Calculated properties

rhodium metal (Fm-3m), freestanding NW (wire axis ∥ [110], D = 1.67 nm), 43-atom repeat unit, axial transport at 300 K
functional: PBEsol on rescaled r²SCAN geometries
remark: not checked against measurements; functionals differ widely on its moments
ballistic conductance: 44.1 G₀
ballistic conductance per cross-sectional area: 1.57 ×10¹⁵ S/m²
ratio to the bulk's ballistic conductance per area: 0.676
ratio to the bulk's conductivity (at the same constant relaxation time): 0.391

Ni2Al3 (P-3m1), free-standing 0.59 nm diameter [0001] nanowire, 10 atoms per repeat, as Al6Ni4, 300 K, current along the wire
functional: PBEsol on rescaled r²SCAN geometries
remark: not checked against measurements; gapped, so only thermal carriers conduct and the value is very unsure
ballistic conductance: 0.517 G₀
ballistic conductance per cross-sectional area: 0.144 ×10¹⁵ S/m²
ratio to the bulk's ballistic conductance per area: 0.313
ratio to the bulk's conductivity (at the same constant relaxation time): 0.0981